Computed values

We ran r2SCAN on NaNpO<sub>3</sub> (No. 9) and found that its magnitude of m<sub>s</sub>(Np) with SOC is 1.61 μB and its net spin moment with SOC is 1.87 μB per formula unit.
When WCo4Ni15 (P4/mmm) is calculated with r2SCAN, the magnitude of m<sub>s</sub>(Co) with SOC is 2.11 μB.
When CuHgZnF<sub>6</sub> (No. 15) is calculated with r2SCAN+U, the magnitude of m<sub>s</sub>(Cu) with SOC is 0.80 μB and the net spin moment with SOC is 1.00 μB per formula unit.
When HfTiZnIn (P4mm) is calculated with r2SCAN, the magnitude of m<sub>s</sub>(Ti) with SOC is 0.88 μB and the net spin moment with SOC is 1.26 μB per formula unit.
When tetragonal NaGdW<sub>2</sub>O<sub>8</sub> (No. 82) is calculated with r2SCAN, the magnitude of m<sub>s</sub>(Gd) with SOC is 6.87 μB and the net spin moment with SOC is 6.97 μB per formula unit.
When KTlFe<sub>2</sub>I<sub>8</sub> (No. 12) is calculated with r2SCAN+U+rVV10, the magnitude of m<sub>s</sub>(Fe) with SOC is 3.80 μB.
We ran r2SCAN on AgCrUS<sub>4</sub> (No. 74) and found that its magnitude of m<sub>s</sub>(Cr) with SOC is 2.84 μB, its magnitude of m<sub>s</sub>(U) with SOC is 1.81 μB and its net spin moment with SOC is 4.91 μB per formula unit.
We ran r2SCAN on Li<sub>2</sub>BiPuO<sub>6</sub> (No. 148) and found that its magnitude of m<sub>s</sub>(Pu) with SOC is 1.11 μB.
When Eu2CdTl (Fm-3m) is calculated with r2SCAN, the magnitude of m<sub>s</sub>(Eu) with SOC is 6.90 μB.
We ran r2SCAN on Hf<sub>2</sub>CoB<sub>2</sub> (No. 65) and found that its magnitude of m<sub>s</sub>(Co) with SOC is 1.49 μB and its net spin moment with SOC is 1.17 μB per formula unit.
We ran r2SCAN+U+rVV10 on Cs<sub>2</sub>NaCrI<sub>6</sub> (No. 164) and found that its magnitude of m<sub>s</sub>(Cr) with SOC is 3.25 μB.
We ran r2SCAN+rVV10 on RbBe<sub>2</sub>PuCl<sub>8</sub> (No. 148) and found that its magnitude of m<sub>s</sub>(Pu) with SOC is 4.56 μB and its net spin moment with SOC is 4.86 μB per formula unit.
When Sr8RuIr3O16 (I-4) is calculated with r2SCAN, the magnitude of m<sub>s</sub>(Ru) with SOC is 1.21 μB and the magnitude of m<sub>s</sub>(Ir) with SOC is 0.00 μB.
We ran r2SCAN on SrCePd<sub>2</sub>Sn<sub>4</sub> (No. 38) and found that its magnitude of m<sub>s</sub>(Ce) with SOC is 1.07 μB.
We ran r2SCAN on Ba<sub>2</sub>MgPtO<sub>6</sub> (No. 225) and found that its magnitude of m<sub>s</sub>(Pt) with SOC is 0.48 μB, its magnitude of m<sub>s</sub>(O) with SOC is 0.16 μB and its net spin moment with SOC is 1.69 μB per formula unit.
When Li<sub>2</sub>AcPuO<sub>6</sub> (No. 148) is calculated with r2SCAN+U, the magnitude of m<sub>s</sub>(Pu) with SOC is 1.14 μB.